Calculated properties

* Ag2AlSnSe4 (silver aluminum tin selenide) in I-4: r2SCAN+rVV10 magnetization 0.042 T, spin polarization at EF 26 %
* Nb6CoGa2 intermetallic in P-62m: DFT-r2SCAN elastic stiffness constant C11 301 GPa, elastic stiffness constant C12 122 GPa, elastic stiffness constant C13 137 GPa, elastic stiffness constant C33 277 GPa, elastic stiffness constant C44 89.0 GPa
* K2(SH)I in P21/m: r2SCAN+rVV10 avg. Bader vol. (K) 22.5 Å^3, avg. Bader vol. (H) 7.6 Å^3, avg. Bader vol. (S) 40.9 Å^3, avg. Bader vol. (I) 59.0 Å^3
* MnRhTiTe4 (manganese rhodium titanium telluride) in P1: DFT-r2SCAN manganese 3d occupation number per atom 5.4, band center ε_3d − EF of occupied Mn states -3.82 eV, rhodium 4d occupation number per atom 8.3, band center ε_4d − EF of occupied Rh states -2.94 eV, titanium 3d occupation number per atom 2.9, band center ε_3d − EF of occupied Ti states -2.22 eV
* NiAuGe2 (nickel gold germanide) in P-3m1: DFT-r2SCAN magnitude of the Ge quadrupole coupling constant 25.1 MHz, frequency of the uppermost Ge NQR line 4.19 MHz
* Ir6ZnGa5 intermetallic in Cmmm: DFT-r2SCAN real part of the dielectric function at 633 nm 3.2, imaginary part of the dielectric function at 633 nm 17
* La5YN5 in C2/m: DFT-r2SCAN shear modulus of elasticity 64.6 GPa, modulus of elasticity in tension 161 GPa, Poisson's ratio ν 0.24, theoretical density 6.66 g/cm³, incompressibility K 105 GPa, universal anisotropy 0.01
* Mo2Ir5Pd intermetallic in Amm2: DFT-r2SCAN average volume per atom 14.4 A^3/atom
* Rb2GeBr5Cl in I4mm: r2SCAN+rVV10 shifted to the HSE06 gap n∞ 1.92, clamped-ion dielectric permittivity ε(∞) 3.67, index of refraction n for 589 nm light 2.03, long-wavelength Δn 0.030, optical birefringence at 589 nm 0.028, absorption threshold for vertical transitions at α = 1 μm⁻¹ 2.36 eV
* Na3Y3PaS8 (sodium yttrium protactinium sulfide) in R-3m: DFT-r2SCAN separation of the two highest valence bands in the VBM spin channel 2.36 eV, absolute VBM↑–VBM↓ separation 2.34 eV
* Li2HgAlF8 (lithium mercury aluminum fluoride) in Cmmm: DFT-HSE06 theoretical bandgap energy 1.87 eV
* MgAgAu2 intermetallic in I-4m2: DFT-r2SCAN mean imaginary dielectric constant ε₂ due to interband transitions at wavelengths of 800 to 2500 nm 19
* K2(NH3)H2 in Cm: r2SCAN+rVV10 dNN(N–H) 1.02 angstrom, H–H nearest-neighbor distance 1.75 angstrom, dNN(K–H) 2.67 angstrom
* Pb2Cu(AsO4)2 in C2/m: DFT-HSE06 largest sphere-integrated Cu moment magnitude 0.75 μ_B
* La3RhAg2 intermetallic in Cmmm: DFT-r2SCAN silver 4d occupation number per atom 9.7, band center ε_4d − EF of occupied Ag states -5.14 eV
* Mo4InGaC2 (molybdenum indium gallium carbide) in P-6m2: DFT-r2SCAN real part of the dielectric function at 633 nm 1.9, imaginary part of the dielectric function at 633 nm 13
* Ir3Sn2Ge2 (iridium tin germanide) in C2/m: DFT-r2SCAN avg. Bader vol. (Ir) 20.6 Å^3, avg. Bader vol. (Sn) 17.8 Å^3, avg. Bader vol. (Ge) 16.1 Å^3
* Mg2AuZn3 intermetallic in Fmmm: DFT-r2SCAN enthalpy of formation -0.26 eV per atom
* RhCl4F6 in P21/c: r2SCAN+rVV10 average net Bader charge per Rh atom 2.27 e, average net Bader charge per Cl atom 0.22 e, average net Bader charge per F atom -0.53 e
* trichromium dicarbide in Pnma: DFT-r2SCAN bare plasma frequency ωpl 2.45 eV, rms band velocity at the Fermi level 2.08 ×10⁵ m/s, bulk resistivity × electron mean free path 18.2 ×10⁻¹⁶ Ω m², minimum plasma frequency 1.25 eV, maximum Drude plasma frequency 3.50 eV, ρ0λ along the best axis 9.23 ×10⁻¹⁶ Ω m²
* Sc2Ti3TaN6 (scandium titanium tantalum nitride) in C2/m: DFT-r2SCAN elastic stiffness constant C44 209 GPa, elastic stiffness constant C55 210 GPa, elastic stiffness constant C66 187 GPa, elastic stiffness constant C15 -24.6 GPa, elastic stiffness constant C25 26.2 GPa, elastic stiffness constant C35 0.5 GPa
* Sc3Ti2TaN6 (scandium titanium tantalum nitride) in C2/m: DFT-r2SCAN elastic stiffness constant C44 197 GPa, elastic stiffness constant C55 196 GPa, elastic stiffness constant C66 186 GPa, elastic stiffness constant C15 -20.3 GPa, elastic stiffness constant C25 20.1 GPa, elastic stiffness constant C35 0.0 GPa
* CsRuCl6 (cesium ruthenium chloride) in R-3m: r2SCAN+rVV10 theoretical bandgap energy 0.86 eV
* LaMg3As3 (lanthanum magnesium arsenide) in R-3: DFT-HSE06 theoretical bandgap energy 1.62 eV
* CaMgNi2In4 intermetallic in Amm2: DFT-r2SCAN free-carrier plasma energy without interband screening 4.83 eV, smallest principal Drude plasma energy ħω_p 4.10 eV, lowest plasmon frequency 12.11 eV, solar-weighted absorptance of an optically thick sample 38 %, daylight transmission at 10 nm thickness 22 %, width of the photon-energy range with hyperbolic dispersion 0.00 eV
* PtTlH4 in C2/c: DFT-r2SCAN free-carrier plasma energy without interband screening 1.81 eV, smallest principal Drude plasma energy ħω_p 0.74 eV, solar-weighted absorptance of an optically thick sample 70 %, daylight transmission at 10 nm thickness 71 %, width of the photon-energy range with hyperbolic dispersion 0.98 eV, mean imaginary dielectric constant ε₂ due to interband transitions at wavelengths of 800 to 2500 nm 4.4
* SrCu2Au4 intermetallic in I4/mmm: DFT-r2SCAN density of states at the Fermi energy including spin-orbit interaction 0.39 per eV per atom
* C15H16N4O in P-1: r2SCAN+rVV10 nitrogen 2p occupation number per atom 3.2, N 2p-band center vs. VBM (occupied states) -4.78 eV
* Pt5Al intermetallic in Cmmm: DFT-r2SCAN average net Bader charge per Pt atom -0.45 e, average net Bader charge per Al atom 2.24 e
* NaAgPuSe3 (sodium silver plutonium selenide) in Cmcm: r2SCAN+rVV10 average net Bader charge per Na atom 0.88 e, average net Bader charge per Ag atom 0.14 e, average net Bader charge per Pu atom 1.79 e, average net Bader charge per Se atom -0.94 e
* TlCl in Pm-3m: r2SCAN shifted to the HSE06 gap+SOC direct contribution to the absorption coefficient at 589 nm 0.00 per μm, limiting efficiency of a 0.5-micrometre-thick solar cell based on the direct absorption spectrum 8.9 %
* Cs2Li2CeS4 (cesium lithium cerium sulfide) in C2/m: r2SCAN+rVV10 average volume per atom 26.1 A^3/atom